According to PBEsol, zincblende GaSb (under uniaxial strain of +3% in the [111] direction, other dimensions fixed) has an E_strained − E_unstrained of 7.853 meV per atom and a σ (uniaxial, tension positive) of 2.898 GPa.